Calculated properties

At the HSE06 hybrid DFT level, the point defect V_Th× in Rb₂ThCl₂I₄ (space group C2/m, no. 12) (simulation box of 36 atoms) shows a mean radial displacement of the defect's first coordination shell (positive outward) of -2.544 Å and a largest atomic shift in the host crystal of 3.270 Å. According to N12, the (010) surface of CdGePAs (space group Cc) (12.4 Å film) has an IP of 4.93 eV. According to HISS, Rb₂NaLaF₆(100) (space group I4/m, no. 87) (6.3-Å-thick slab) has a calculated lowest direct band-gap energy E_dir of 8.176 eV. At the r2SCAN meta-GGA level, NbVMoSi₂ (space group Cmmm, no. 65) shows a crystal density of 6.814 g/cc, an avg. NN distance r_NN of 2.471 Å, a cell parameter a of 9.069 Å, a b-axis lattice constant of 9.348 Å, a unit-cell parameter c of 3.403 Å and a mean interatomic distance between niobium and its 6 nearest neighbouring atoms of 2.619 Å. At the DFT (PBEsol) level, the point defect V_Ge× in SrCa₂In₂Ge (space group Cmcm, no. 63) (36-atom host supercell, chemical potentials taken from the elemental phases) shows a defect formation enthalpy ΔH_f of 1.79 eV. At the mTASK level, Ca₆Si₂SO (space group C2/m, no. 12) shows an electron band mass of 0.31 m_e. At the vdW-DF-cx level, the point defect V_Al× (next to 6 Al and 5 Pt) in Pt₄Cu₂Al₉ (space group P-1, no. 2) (30-atom host supercell, chemical potentials taken from the elemental phases) (remark: doubtful: it includes the strain energy of another functional's geometry) shows a defect formation enthalpy ΔH_f of 2.34 eV. According to r2SCAN meta-GGA, Ru₂SnPb₃ (space group Fmm2, no. 42) has a crystal density of 12.27 g/cc, an avg. NN distance r_NN of 2.844 Å, a cell parameter a of 5.900 Å, a b-axis lattice constant of 9.217 Å, a unit-cell parameter c of 9.380 Å and a mean interatomic distance between tin and its 15 nearest neighbouring atoms of 3.314 Å. At the HSE06 hybrid DFT level, the point defect N_P (site 4 of 8) in Ga₅Al₃P₈ (space group Cm, no. 8) (substitution level 1/16) (remark: doubtful: it includes the strain energy of another functional's geometry) shows a ΔE_sub of 1.11 eV. According to DFT (PBEsol), KBaHgSb (space group F-43m, no. 216) has a lowest optical phonon frequency at Γ (imaginary shown as negative) of 44.15 cm-1. According to HSE06 hybrid DFT, the point defect Se_Sn× (next to 4 S and 2 Se) in VSn₃S₆Se₂ (space group Cm, no. 8) (24-atom host supercell, chemical potentials taken from the elemental phases) (remark: doubtful: it includes the strain energy of another functional's geometry) has a defect formation enthalpy ΔH_f of 2.18 eV. According to r2SCAN-L, KLi6IrO6 (space group R-3m) has a density of electronic states g(E) within roughly 0.4 eV on either side of the Fermi level of 0.268 states/eV per atom, a spin polarization P close to the Fermi level of -88.56 % and a highest spin magnetic moment among all atomic sites of 1.124 μ_B. At the PET-OMat-S (machine-learned potential) level, the point defect Ga_Au× in TiAu₂Ga (space group P4/mmm, no. 123) (32-atom host supercell, chemical potentials taken from the elemental phases) shows a defect formation enthalpy ΔH_f of 0.27 eV. At the MACE-MPA-0 (machine-learned potential) level, PdIn₂(111) (space group Fm-3m, no. 225) (7.3-Å-thick slab) shows a surface energy per unit area of 0.61 J m-2. At the HSE06 hybrid DFT level, the point defect Te_Zn× (next to 3 Se and 1 Te) in Zn₂SeTe (space group R3m, no. 160) (simulation box of 28 atoms) shows a mean radial displacement of the defect's first coordination shell (positive outward) of 0.281 Å and a largest atomic shift in the host crystal of 0.342 Å. According to rMS-RPBEl, Sc₂TeSe (space group P4/mmm, no. 123) has a V/N of 23.4 Å³/atom.